DFT results

TASK gives a regular Si-Si bond with added N near the interface of SiO2 on Si(001) (model 2) (1.9 Å into the Si from interface 1) (remark: one site in one model; the defect moves or rebonds away from this site; the same calculation in HSE06 missed its lab check) a thermodynamic transition level ε(+1/0) relative to the Si valence band maximum of 0.63 eV.
HISS gives indium on the silicon site near the Si3N4/silicon(001) interface (at a depth of 3.9 Å in the Si from interface 1) (remark: one site in one model; a metastable level in HSE06; the same calculation in HSE06 missed its lab check) a thermodynamic transition level ε(+1/0) relative to the Si valence band maximum of 0.67 eV and a thermodynamic transition level ε(0/-1) relative to the Si valence band maximum of 0.25 eV.
HSE06 predicts that a complex of one oxygen vacancy and 2 hydrogen atoms near the interface of HfO2 on Si(001) (a-HfO2 region, 6.5 Å from interface 1 (top face of Si(001) facing HfO2)) (remark: one site in one model; a metastable level; the passivant doesn't stay bonded at the defect; an unsure charge correction; its depth differs with its charge; this method missed its lab check) has a thermodynamic transition level ε(+4/+3) relative to the Si valence band maximum of 0.61 eV.